Computed values

According to DFT-r2SCAN, the NaLiZnO2 (100) surface in C2/m, monoclinic (10.5 Å film) has an ionisation energy of 4.14 eV.